Q: What does r2SCAN+rVV10 give for the (010) surface of GdSc22NbTe12Se24 (Pm)?
A: The surface energy is 0.51 J/m².

Q: What does r²SCAN give for the (21-30) surface of Tl2GeO3 (P63/mmc) (remark: perhaps lowered by a distortion)?
A: The surface energy is 0.25 J/m².